| Compound | Space group | System | Method | Remark | Result |
|---|---|---|---|---|---|
| the second transition state in the aqueous cleavage of the Ge-Si bond of GeF3-SiH3 (a cluster model of SiGe) by OH⁻ | - | 3 further explicit waters, etchant at 1 mol/L, associative path; at this point: Ge-O forms, Ge-Si breaks and H transfer | B3LYP-D4/C-PCM | - | Ge-Si distance (bond to the leaving group) 3.456 Å; magnitude of the imaginary frequency 212 cm-1; Ge-O distance (forming bond) 1.911 Å; angle between the forming bond and the bond to the leaving group 64 degrees |
| breakdown of CCHCH2CCCHCHC already adsorbed on ruthenium (0001) into CCHCH2CC* and CHCHC* | - | - | rev-vdW-DF2 | - | C-C distance in the transition state (breaking bond) 1.94 Å; magnitude of the transition state's imaginary frequency (rigid slab) 437 cm-1; net Bader charge on the adsorbate in the transition state -1.64 e; zero-point correction to the forward barrier -0.09 eV |
| amorphous InGaZnO4 of low density (4.75 g/cm³) | - | 24 In atoms, defect-free, quenched sample 8 | r2SCAN with semicore states | such values missed their lab check, which had only other elements; a learned potential made the glass | mean size of the quadrupole coupling C_Q of ¹¹⁵In (over all) 206 MHz; mean size of the quadrupole coupling C_Q of ¹¹⁵In (over the 5 bonded to 4 O) 220 MHz; mean size of the quadrupole coupling C_Q of ¹¹⁵In (over the 14 bonded to 5 O) 210 MHz; mean size of the quadrupole coupling C_Q of ¹¹⁵In (over the 5 bonded to 6 O) 179 MHz |
| an O vacancy near the interface of amorphous SiO2 on monolayer MoS2 | - | 2.5 Å into the amorphous SiO2 from interface 1, total charge 0, reaction: Si-Si + H2O → Si-OH + H-Si | HSE06+D3(BJ) | one path at one site in one model; not checked against measurements | reverse barrier 3.31 eV |
| CaPd3O4 | Pm-3n, #223 | r2SCAN structure | r2SCAN + SOC | it has a gap, or nearly one, in some functional, so may be no metal | product ρλ of resistivity and mean free path (constant mean free path) 135 ×10⁻¹⁶ Ω m² |
| gaseous Al(tBu)3 | - | name: tris(tert-butyl)aluminium | ωB97X-D3(BJ) | - | zero-point energy 9.947 eV |
| AlMe3 adsorbed on GaAs(110), with one OH on each top Ga and one H on each top As | - | coverage 0.74 per nm², intact | rev-vdW-DF2//r2SCAN+rVV10 | not checked against measurements; the surface is metastable, as it has a lower form; at best metastable, as a reacted form is lower in r2SCAN+rVV10 | adsorption energy (against half a free Al2Me6 molecule) -0.97 eV |
| porous low-k organosilicate glass (SiCOH) with two methyl groups per three Si atoms (simulated as Si27C18O45H54) | - | reaction Si-CH3 + HF → Si-F + CH4 of one molecule with one Si-CH3 bond, at one 1.84 Å bond picked as typical, with the attacked Si bonded to 3 O and 1 C, and the leaving C to 3 H and 1 Si at angles of 110°, 111° and 112° to the bond | r2SCAN+rVV10 | this method missed its lab check on reaction energies; the glass is a bond-switching model | free energy of reaction (each gas at 1 bar, with the by-product removed to the gas, 25 °C) -1.51 eV; free energy of reaction (each gas at 1 bar, with the by-product removed to the gas, 400 °C) -1.45 eV; free energy of reaction (each gas at 1 bar, with the by-product removed to the gas, 900 °C) -1.34 eV |
| SiH2I2(ads) → SiHI2(ads) + H(ads) on MoSi2(112) (tetragonal, Si termination, O precoverage 12.1 nm⁻²) | - | 1.24 nm² cell | optB88-vdW//rev-vdW-DF2 | the same calculation in rev-vdW-DF2 missed its lab check on clean surfaces' barriers; the layer has a lower arrangement that the search missed; the surface itself rearranges; may include a further rebuilding of the surface; it binds differently on the clean surface | energy of the transition state less that on the clean surface, both relative to the gas 0.63 eV |
| gas-phase dissociation TiCl3(SMe) → TiCl3 + SMe | - | - | r2SCAN-D4//ωB97X-D3(BJ) | not checked against measurements | bond dissociation energy at 0 K 2.90 eV |
| clean (110) facet of Mo | - | pyrrole adsorbed, 1.12 nm² cell | r2SCAN+rVV10 | - | change in the cell's dipole moment on adsorption (positive if its positive end points outward) 0.57 e Å; change in work function on adsorption -0.95 eV; zero-point correction to the adsorption energy -0.04 eV; harmonic entropy of adsorption (250 °C, 1 bar) -196 J/(mol K) |
| gas-phase reaction Mo(NEtMe)5 → MoH(NEtMe)4 + MeN=CHMe | - | - | transition-state theory on ωB97M(2)//PBE0-D3(BJ) | not checked against measurements | log10 of the high-pressure rate constant in s⁻¹ (200 °C) -0.2; log10 of the high-pressure rate constant in s⁻¹ (300 °C) 2.1; log10 of the high-pressure rate constant in s⁻¹ (400 °C) 3.7 |
| adsorbed Si3H8 on Si-terminated TaSi2(10-12) | - | - | detailed balance with unit sticking on rev-vdW-DF2 | this method missed its lab check on binding energies; some starts fell apart, so it may be short-lived | log10 of the desorption rate constant in s⁻¹ (200 °C) 6.3; log10 of the desorption rate constant in s⁻¹ (300 °C) 8.4; log10 of the desorption rate constant in s⁻¹ (400 °C) 9.8 |
| amorphous SiO2 film surface with an areal OH density of 4.1/nm² | - | H2 adsorbed on a full inhibitor layer of butylphosphonic acid (bound by BuPO3H2 + OH* → PC4H10O3* + H2O; 3.4 per nm²), 1.45 nm² cell | r2SCAN+rVV10 | one patch of a glass that a learned potential made; the slab has a lower form | shortest distance from the molecule's H to the surface's H 2.10 Å; net Bader charge of the adsorbed molecule 0.01 e |
| aqueous ligand exchange [Bi(H2O)8]³⁺ + C6H4O2²⁻ → [Bi(C6H4O2)(H2O)3]⁺ + 5 H2O | - | ligand, in any protonation state: catecholate | ωB97M-V/SMD//B3LYP-D4 with 12 explicit outer waters plus a DLPNO-CCSD(T) correction found without them | the same calculation in ωB97M-V/SMD missed its lab check; the method's mean absolute error on like measurements is 2.3 log units | log10 of the binding constant at 25 °C 27.2 |
| [MoO2Br2···Si(OSiH3)3]‡ transition state on the gas-phase pathway to MoO2Br + SiBr(OSiH3)3 | - | doublet path; second reactant: a molecular model of an E′ centre, which is a threefold Si with an unpaired electron; surface modeled: silica | ωB97X-D3(BJ) | - | magnitude of the imaginary frequency 173 cm-1; total Hirshfeld charge on the first reactant's atoms 0.05 e; net spin population on the first reactant's atoms 0.25 |
| organosilicate glass (SiCOH) with CH2 as a quarter of its bridges (modelled as Si32C16O48H32) | - | reaction Si-O + NH3 → Si-NH2 + H-O of one molecule with one Si-O bond, lowest found in a search over such bonds | rev-vdW-DF2 on r2SCAN+rVV10 geometries | the same calculation in r2SCAN+rVV10 missed its lab check on reaction energies; the glass is a bond-switching model | reaction energy (from the free gas and the empty glass, negative if favourable) 0.12 eV |
| H2O adsorbed on the clean IrO2(110) surface | - | coverage 0.83 per nm², intact | RPBE | the thin slab distorts | shortest bond from adsorbate O to surface Ir 2.15 Å |
| Si | Fd-3m | ordered alloy with Sn on 1 of 16 Si sites, neutral Si15Sn cell of symmetry F-43m, in shear on (111) along [11-2], other stresses relaxed | r²SCAN | - | distance between the Si-Sn neighbours that the load stretches most (at 17.5% shear strain) 2.539 Å; distance between the Si-Sn neighbours that the load stretches most (at 21% shear strain) 2.551 Å; distance between the Si-Sn neighbours that the load stretches most (at 24.5% shear strain) 2.564 Å; distance between the Si-Sn neighbours that the load stretches most (at 28% shear strain) 2.579 Å; distance between the Si-Sn neighbours that the load stretches most (at 31.5% shear strain) 2.594 Å; distance between the Si-Sn neighbours that the load stretches most (at 35% shear strain) 2.612 Å |
| W–Tl pair (neutral atoms, isolated) | - | lowest electronic state found, classical scattering by the repulsive part of the potential, by centre-of-mass energy | scalar-relativistic PBE0 | not checked against measurements | momentum-transfer cross section (at 100 eV) 5.91 Å²; momentum-transfer cross section (at 300 eV) 3.85 Å²; momentum-transfer cross section (at 1000 eV) 2.27 Å²; momentum-transfer cross section (at 3000 eV) 1.33 Å² |
| amorphous HfO2 with 6.7 OH per nm² | - | reaction [C11H19O2]* + HfCp(NMe2)3 → NMe2* + [C11H19O2]Hf(C5H5)(NMe2)2* (HfCp(NMe2)3 = (cyclopentadienyl)tris(dimethylamido)hafnium) at a full inhibitor layer of 2,2,6,6-tetramethyl-3,5-heptanedione (enol) (bound by Hthd + OH* → C11H19O2* + H2O; 1.7 per nm²), 1.19 nm² cell | r2SCAN+rVV10 | not checked against measurements; from a constrained structure, not a true saddle; one patch of a glass that a learned potential made | transition-state energy (relative to the separated reactants) 3.73 eV; activation barrier (from the adsorbed state) 4.50 eV |
| gas-phase dissociative electron attachment e⁻ + GeH(NMe2) → Ge(NMe2)⁻ + H | - | - | r2SCAN-D4//ωB97X-D3(BJ) | not checked against measurements; a ground state's spin is unsure | thermochemical threshold energy at 0 K 2.42 eV |
| alpha-Al2O3 | R-3c | Nb on Al's site, charge +2, no free-carrier scattering, 1e20 defects/cm³, averaged over directions | PBEsol (partly with r2SCAN force constants) + T-matrix and Boltzmann transport | the same calculation in r2SCAN missed its lab check on dopants that give free carriers; may not be converged in the phonon mesh | lattice thermal conductivity at 300 K (with only the defect's mass change) 29.7 W/(m K) |
| wurtzite AlN with Ca on 33.3% of the cation sites and Ta on 16.7% of the cation sites | - | stress-free, one quasi-random Al24Ca16Ta8N48 cell | r2SCAN+rVV10 | - | longitudinal sound speed along c at open circuit 6.18 km/s |
| OH_Se substitutional complex in monolayer 1T-ZrSe2 without substrate | - | - | dielectric-dependent range-separated hybrid r2SCAN | - | most stable charge with Fermi level in mid gap 1 e; highest stable charge 1 e; lowest stable charge -1 e |
| amorphous RuO2 film on Ru(0001) bearing 3.8 OH/nm² (model of the native oxide on Ru) | - | reaction O-H* + Ru(tmm)(CO)3 → O-Ru(CO)3(tmm·H)* (Ru(tmm)(CO)3 = tricarbonyl(trimethylenemethane)ruthenium) at a full inhibitor layer of (dimethylamino)trimethylsilane (bound by SiMe3(NMe2) + H* → SiC3H9* + C2H7N; 2.5 per nm²), 1.57 nm² cell, gas at 10 Pa | transition-state theory on r2SCAN+rVV10 | not checked against measurements; a surface atom is drawn up, over an unknown barrier; from a constrained structure, not a true saddle; one patch of a glass that a learned potential made; the product can fall back, so it assumes a further step that takes 1 s; the true top may be higher; with estimated vibrations | log10 of the net rate per site in s⁻¹, ignoring competing reactions (150 °C) -25.1; log10 of the net rate per site in s⁻¹, ignoring competing reactions (250 °C) -23.0; log10 of the net rate per site in s⁻¹, ignoring competing reactions (350 °C) -21.6 |
| ordered Hf0.5Zr0.5O2 | Pc, #7 | gallium atom occupying a hafnium lattice site, polar orthorhombic phase, Hf and Zr in alternate (001) planes, charge 0, spin 1/2, about C1 symmetry, nucleus: Hf with 7 O at 2.03 to 2.28 Å, 4.7 Å from the atom with the most spin | r2SCAN on HSE06 geometries | a lower, rearranged state exists | net spin on the atom (in its Voronoi cell) 0.001 electrons |
| fourth intermediate in the aqueous cleavage of the Si-N bond of Si(NHSiH3)(NH2)2-NHSiH3 (a cluster model of silicon nitride) by water (helped by H3PO4) | - | 3 further explicit waters, etchant at 1 mol/L, associative path; at this point: adduct | ωB97M-V/SMD//B3LYP-D4 | - | Si-N Wiberg bond order (bond to the leaving group) 0.48; intrinsic atomic orbital charge on the central Si 1.74 e; intrinsic atomic orbital charge on the leaving N -0.94 e; Si-O Wiberg bond order (new bond) 0.75 |
| Re(0001) with 1.0 F per nm² on its terrace | - | etch step *ReF + *F → ReF2(g) (the Re is an adatom, and takes F from the terrace), 1.05 nm² cell | rev-vdW-DF2//r2SCAN+rVV10 | not checked against measurements; a higher saddle may lie on the way; the open-shell product is less sure | overall barrier (largest rise from any state to a later one, desorption included) 5.90 eV |
| the gas-phase dissociative electron attachment e⁻ + IrO2(OH) → IrO2 + OH⁻ | - | - | CCSD(T)//ωB97X-D3(BJ) | not checked against measurements; some of this molecule's thresholds have a large triples correction | thermochemical threshold energy at 0 K 1.79 eV |
| homoatomic Rh adatoms on the rhodium (211) surface | - | 1.07 nm² cell | rev-vdW-DF2 | lies above a mixture of thinner and denser layers in rev-vdW-DF2 | work function (3.7 per nm²) 5.07 eV; mean Bader charge per adsorbate (3.7 per nm²) -0.04 e; work function (7.5 per nm²) 5.08 eV; mean Bader charge per adsorbate (7.5 per nm²) -0.04 e; work function (9.4 per nm²) 5.08 eV; mean Bader charge per adsorbate (9.4 per nm²) -0.03 e |
| reaction of H3O⁺(aq) with the low-k SiOCH model cluster Si(CH3)2(OH)-OSiH3 that hydrolyzes the Si–O bond | - | 3 further explicit waters, etchant at 1 mol/L, associative path | ωB97M-V/SMD//B3LYP-D4 | this method missed its lab check; probably too high, as the hydronium must stay beside the bond | Gibbs energy barrier at 25 °C (largest rise from the reactants or any minimum reached first) 100.3 kJ/mol; log10 of the Eyring rate per bond in s⁻¹ (25 °C, 1 mol/L of etchant) -4.8; log10 of the second-order Eyring rate constant per bond in L mol⁻¹ s⁻¹ (25 °C, dilute limit) -4.8 |